Calculated properties

Crystal & Symmetry & Theory & Result \\
\hline
CHfSbTi & P6$_3$mc & LDA & electronic density of states near the Fermi level (within about 0.2 eV) 0.568 states/eV per atom \\
Sc4Bi3Te & Cmmm & HSE06 & volume per atom 26.4 Å³/atom \\
NaAlS2 & C2/c & PBEsol & E$_f$ -1.20 eV per atom \\
AlHg$_2$ & Cmmm & PET-MAD-S 1.6 (machine-learned potential) & volume per atom 22.2 Å³/atom \\